Calculated properties

Q: What does r2SCAN-D4//PBE0-D3(BJ) give for the gas-phase reaction AlMe2(CH2Ph) → AlMe2 + CH2Ph (remark: not checked against measurements)?
A: The bond dissociation enthalpy (BDE) at 298 K is 268.9 kJ mol⁻¹.

Task: estimate the CCSD(T)//PBE0-D3(BJ) result for the gas-phase reaction AuMe(NCMe) → AuMe + MeCN (NCMe: acetonitrile).
Answer: bond dissociation enthalpy (BDE) at 298 K 101.1 kJ mol⁻¹

Q: What does ωB97M-V//PBE0-D3(BJ) give for the gas-phase reaction CuCp(C2Me2) → CuCp + butyne (C2Me2: 2-butyne, butyne: 2-butyne) (remark: this method missed its lab check; unsure, as CCSD(T) disagrees)?
A: The bond dissociation enthalpy (BDE) at 298 K is 152.1 kJ mol⁻¹, the Gibbs energy change on reaction at 298 K and 1 bar is 113 kJ mol⁻¹, the Gibbs energy change on reaction at 500 K and 1 bar is 84 kJ mol⁻¹ and the Gibbs energy change on reaction at 700 K and 1 bar is 56 kJ mol⁻¹.

Q: What does PBE0-D3(BJ) give for the gas-phase reaction TaF5(CO) → TaF5 + CO (remark: not checked against measurements)?
A: The bond dissociation enthalpy (BDE) at 298 K is 35.3 kJ mol⁻¹ and the reaction entropy at a temperature of 298 K and a pressure of 1 bar is 138 J/(mol K).

Task: estimate the r2SCAN-D4//PBE0-D3(BJ) result for the gas-phase reaction FeCpCl(CO)2 → FeCl(CO)2 + Cp (remark: not checked against measurements; a ground state's spin is unsure).
Answer: bond dissociation enthalpy (BDE) at 298 K 301.9 kJ mol⁻¹

Task: estimate the r2SCAN-D4//PBE0-D3(BJ) result for the gas-phase reaction ZnH(vinyl) → ZnH + vinyl (remark: not checked against measurements).
Answer: bond dissociation enthalpy (BDE) at 298 K 315.2 kJ mol⁻¹

Q: What does ωB97M-V//PBE0-D3(BJ) give for the gas-phase reaction Hf(SiH3)(NMe2)3 → Hf(SiH3)(NMe2)2 + NMe2 (remark: not checked against measurements)?
A: The bond dissociation enthalpy (BDE) at 298 K is 423.3 kJ mol⁻¹, the Gibbs energy change on reaction at 298 K and 1 bar is 359 kJ mol⁻¹, the Gibbs energy change on reaction at 500 K and 1 bar is 316 kJ mol⁻¹ and the Gibbs energy change on reaction at 700 K and 1 bar is 273 kJ mol⁻¹.

Task: estimate the PBE0-D3(BJ) result for the gas-phase reaction GeMe2(OMe)2 → GeMe(OMe)2 + Me.
Answer: bond dissociation enthalpy (BDE) at 298 K 328.1 kJ mol⁻¹ and reaction entropy at a temperature of 298 K and a pressure of 1 bar 170 J/(mol K)

Q: What does ωB97M(2)//PBE0-D3(BJ) give for the gas-phase reaction CoI3 → CoI2 + I (remark: a ground state's spin is unsure; spin-orbit coupling is treated only roughly; the program warned about an electronic state)?
A: The bond dissociation enthalpy (BDE) at 298 K is 76.0 kJ mol⁻¹.

Task: estimate the PBE0-D3(BJ) result for the gas-phase reaction Mn(SiH3)(CO)5 → Mn(CO)5 + SiH3 (remark: not checked against measurements).
Answer: bond dissociation enthalpy (BDE) at 298 K 247.6 kJ mol⁻¹ and reaction entropy at a temperature of 298 K and a pressure of 1 bar 154 J/(mol K)

Q: What does ωB97M-V//PBE0-D3(BJ) give for the gas-phase reaction BH2(SiMe3) → BH2 + SiMe3 (remark: not checked against measurements)?
A: The bond dissociation enthalpy (BDE) at 298 K is 371.2 kJ mol⁻¹, the Gibbs energy change on reaction at 298 K and 1 bar is 327 kJ mol⁻¹, the Gibbs energy change on reaction at 500 K and 1 bar is 297 kJ mol⁻¹ and the Gibbs energy change on reaction at 700 K and 1 bar is 267 kJ mol⁻¹.

Task: estimate the CCSD(T)//PBE0-D3(BJ) result for the gas-phase reaction GaMe3(NH3) → GaMe3 + NH3.
Answer: bond dissociation enthalpy (BDE) at 298 K 67.6 kJ mol⁻¹